First-principles data

Calculations on polar orthorhombic (Pca21) ZrO2 with Gd on 6.25% of the cation sites and F on 3.12% of the anion sites (stress-free, one quasi-random Zr30Gd2O62F2 cell, lowest unconstrained path found for polarization reversal in 32 formula units) with HSE06 on r2SCAN+rVV10 geometries (remark: 4f levels left out) yield a theoretical Eg (at the transition state) of 5.7 eV.